Computed values

freestanding (110)-oriented rutile GeO2 (P42/mnm) film 6 cation layers thick, pristine surface
functional: r2SCAN+rVV10
remark: not checked against measurements
surface stress along the 2.88 Å cell edge (tensile positive): 4.53 N/m
in-plane surface stress normal to the 2.88 Å lattice vector (positive = tensile): -1.56 N/m
absolute shear surface stress along the 2.88 Å lattice vector: 0.00 N/m